| Crystal | Space group | System | Functional | Remark | Result |
|---|---|---|---|---|---|
| Ga₂InPSb₂ (010) | Imm2 | 4.3 Å film | GGA-PBEsol | - | conduction band minimum below the vacuum level 4.28 eV |
| BC₁₅ | - | two-dimensional (2D) nanosheet, close pair | MACE-MPA-0 (machine-learned potential) | - | defect–defect interaction energy (negative if attractive) 0.828 eV |
| AlGaB₄N₆ | P3m1 | - | HSE06@PBE | - | theoretical largest gap near EF 4.477 eV; theoretical HOMO-LUMO energy gap ΔEHL 4.477 eV |
| NbHfN₂ (112̄0) | P3̄m1 | 7.5 Å film | PET-OMat-S (machine-learned potential) | - | surface energy per unit area 2.06 J/m² |
| Pb2Sn2S2TeSe | Pm | - | PET-OMat-S (machine-learned potential) | - | mean atomic volume 29.1 Å³ per atom |
| GeSiO₄ | P2₁ | - | GGA-PBEsol | - | mean atomic volume 15.6 Å³ per atom |
| WTe₂ (tungsten telluride) | - | neutral W monovacancy in a sheet, 36-atom cell | GGA-PBE | - | thickness d from the bottommost to the topmost atom 4.223 Å; average outward breathing displacement of the defect's nearest neighbours -0.029 Å; largest displacement of a host atom 0.385 Å |
| Ti₂C (dititanium carbide) | Fd3̄m | - | revTPSS | - | electronic DOS in a window of about ±0.4 eV centered on the Fermi energy 0.523 states/eV per atom |
| Al₂In₃P₃As₂ | R3m | Te incorporated on the As sublattice (next to 1 Al and 3 In), 16.7% Te | GGA-PBEsol | - | theoretical largest gap near EF 0.487 eV; theoretical HOMO-LUMO energy gap ΔEHL 0.000 eV |
| Al2PAs | R3m | (11-20) surface, 13.8 Å film | HSE | - | conduction band minimum below the vacuum level 4.39 eV |
| InGaSeTe | - | neutral Se-on-Te antisite in a sheet, 36-atom cell, from the pure elements | BLYP | doubtful: it includes the strain energy of another functional's geometry | E_form -0.80 eV |
| AlGaPSb (112̄0) | R3m | 4.1 Å film | GGA-PBEsol | - | surface energy per unit area 0.62 J/m² |